At the scalar-relativistic PBE0 level, an isolated neutral Cl–Sn atom pair (lowest state identified, atoms colliding head-on, vs. initial relative kinetic energy) (remark: not checked against measurements) shows an apsis of the collision at 1000 eV of 0.582 Å and an apsis of the collision at 3000 eV of 0.3927 Å.

At the scalar-relativistic PBE0 level, an isolated pair of neutral V and Mn atoms (lowest electronic state found, head-on collision, by centre-of-mass energy) (remark: not checked against measurements) shows an apsis of the collision at 1 eV of 1.511 Å, an apsis of the collision at 3 eV of 1.389 Å, an apsis of the collision at 10 eV of 1.234 Å, an apsis of the collision at 30 eV of 1.074 Å, an apsis of the collision at 100 eV of 0.870 Å and an apsis of the collision at 300 eV of 0.686 Å.

At the scalar-relativistic r2SCAN level, an isolated pair of neutral Y and Tc atoms (lowest electronic state found, head-on collision, by centre-of-mass energy) (remark: not checked against measurements) shows an apsis of the collision at 1000 eV of 0.661 Å and an apsis of the collision at 3000 eV of 0.4701 Å.

According to scalar-relativistic Hartree-Fock, an isolated neutral Xe–Ba atom pair (lowest state identified, atoms colliding head-on, vs. initial relative kinetic energy) (remark: not checked against measurements) has an apsis of the collision at 1 eV of 3.086 Å, an apsis of the collision at 3 eV of 2.636 Å, an apsis of the collision at 10 eV of 2.201 Å, an apsis of the collision at 30 eV of 1.819 Å, an apsis of the collision at 100 eV of 1.403 Å and an apsis of the collision at 300 eV of 1.058 Å.

At the scalar-relativistic Hartree-Fock level, an isolated neutral Te–Pb atom pair (lowest state identified, atoms colliding head-on, vs. initial relative kinetic energy) (remark: not checked against measurements; lacks spin-orbit coupling, which matters here) shows an apsis of the collision at 1 eV of 2.151 Å, an apsis of the collision at 3 eV of 2.049 Å, an apsis of the collision at 10 eV of 1.853 Å, an apsis of the collision at 30 eV of 1.607 Å and an apsis of the collision at 100 eV of 1.311 Å.

At the scalar-relativistic MP2 level, an isolated neutral P–Nb atom pair (lowest state identified, atoms colliding head-on, vs. initial relative kinetic energy) (remark: not checked against measurements) shows an apsis of the collision at 1 eV of 1.665 Å, an apsis of the collision at 3 eV of 1.612 Å, an apsis of the collision at 10 eV of 1.480 Å, an apsis of the collision at 100 eV of 1.020 Å, an apsis of the collision at 300 eV of 0.771 Å and an apsis of the collision at 1000 eV of 0.526 Å.

According to scalar-relativistic PBE0, an isolated neutral Ca–Bi atom pair (lowest state identified, atoms colliding head-on, vs. initial relative kinetic energy) (remark: not checked against measurements) has an apsis of the collision at 300 eV of 0.903 Å, an apsis of the collision at 1000 eV of 0.649 Å and an apsis of the collision at 3000 eV of 0.4561 Å.

According to scalar-relativistic LDA, an isolated neutral Sc–Ba atom pair (lowest state identified, atoms colliding head-on, vs. initial relative kinetic energy) (remark: not checked against measurements) has an apsis of the collision at 1000 eV of 0.610 Å and an apsis of the collision at 3000 eV of 0.4269 Å.